- Na8OI3Br3 (space group R-3m): r²SCAN+rVV10 in-plane (ab) electron effective mass 0.40 m_e, effective electron mass in the c direction 0.39 m_e